First-principles data

With PBE, we obtain for In3SrNaP4 [P-43m] a shear modulus (Hill average) of 13.32 GPa, a Young's modulus (Hill average) of 36.29 GPa, an elastic constant C11 of 66.18 GPa, an elastic constant C12 of 32.85 GPa and an elastic constant C44 of 11.46 GPa. With PBE, we obtain for indium mononitride [P6_3/mmc] a shear modulus (Hill average) of 33.15 GPa, a Young's modulus (Hill average) of 92.53 GPa, an energy relative to the wurtzite structure of 376.0 meV/atom and a Poisson's ratio (Hill average) of 0.396. Calculations on PbTiO3 [Pm-3m] (on the lattice of PbHfO3) with PBE yield a shear modulus (Hill average) of 55.62 GPa, a Young's modulus (Hill average) of 137.8 GPa, an elastic constant C11 of 133.7 GPa, an elastic constant C12 of 65.29 GPa and an elastic constant C44 of 77.06 GPa. As measured, unstrained PbTiO3 (P4mm) has a Young's modulus of 81 GPa (298 K). As measured, unstrained PbTiO3 (cubic paraelectric, Pm-3m) has a C11 of 234 GPa (783 K) and a C44 of 62 GPa (783 K). Calculations on Pd3IrSi4 [Pm] with SevenNet-l3i5 (machine-learned potential) yield a shear modulus (Hill average) of 37.65 GPa and a Young's modulus (Hill average) of 104.6 GPa.